{"formula": "freestanding ZrO2 membrane with (011) faces and 8 cation layers, derived from the monoclinic P21/c polymorph", "case": "with 3 × (O replaced by 2 F) on each face per 38 Å² cell", "xc": "r²SCAN+rVV10", "remark": "not checked against measurements", "mean bond length of F bound to 1 cation (at the surface) [Å]": 1.88, "mean Bader charge of F bound to 1 cation (at the surface) [e]": -0.65, "mean bond length of F bound to 2 cations (at the surface) [Å]": 2.17, "mean Bader charge of F bound to 2 cations (at the surface) [e]": -0.75, "mean bond length of F bound to 3 cations (at the surface) [Å]": 2.26, "mean Bader charge of F bound to 3 cations (at the surface) [e]": -0.78}
{"formula": "self-supporting (100)-cut sheet of tetragonal anatase (I41/amd) TiO2 made up of 8 layers of cations", "case": "2×1 cell, with 4 HF taken up on each face per 72 Å² cell", "xc": "r²SCAN+rVV10", "remark": "not checked against measurements", "mean bond length of F bound to 1 cation (at the surface) [Å]": 1.80, "mean Bader charge of F bound to 1 cation (at the surface) [e]": -0.65, "mean bond length of F bound to 2 cations (at the surface) [Å]": 2.01, "mean Bader charge of F bound to 2 cations (at the surface) [e]": -0.73, "mean bond length of O bound to 2 cations (at the surface) [Å]": 1.83, "mean Bader charge of O bound to 2 cations (at the surface) [e]": -1.04}
{"formula": "freestanding (101)-oriented HfO2 thin film 8 cation layers thick, cut from the ferroelectric orthorhombic Pca2_1 phase", "case": "polar axis c, with 1 × (F⁻ added on the positive face and O replaced by F on the negative face) per 36 Å² cell", "xc": "r²SCAN+rVV10", "remark": "not checked against measurements", "mean bond length of F bound to 1 cation (at the polarization's negative face) [Å]": 1.91, "mean Bader charge of F bound to 1 cation (at the polarization's negative face) [e]": -0.70, "mean bond length of O bound to 3 cations (at the polarization's negative face) [Å]": 2.11, "mean Bader charge of O bound to 3 cations (at the polarization's negative face) [e]": -1.31}
{"formula": "slab model of the tetragonal Hf0.5Zr0.5O2 (101) surface (P42/nmc, free-standing, 5 cation layers)", "case": "indexed on a 3.6 × 3.6 × 5.2 Å cell, Hf and Zr in alternate planes, with 1 HF taken up on each face per 45 Å² cell", "xc": "r²SCAN+rVV10", "remark": "not checked against measurements; sensitive to the arrangement of H", "mean bond length of F bound to 1 cation (at the face with the higher vacuum level) [Å]": 1.95, "mean Bader charge of F bound to 1 cation (at the face with the higher vacuum level) [e]": -0.73, "mean bond length of O bound to 3 cations (at the face with the higher vacuum level) [Å]": 2.16, "mean Bader charge of O bound to 3 cations (at the face with the higher vacuum level) [e]": -1.33, "mean bond length of O bound to 4 cations (at the face with the higher vacuum level) [Å]": 2.21, "mean Bader charge of O bound to 4 cations (at the face with the higher vacuum level) [e]": -1.33}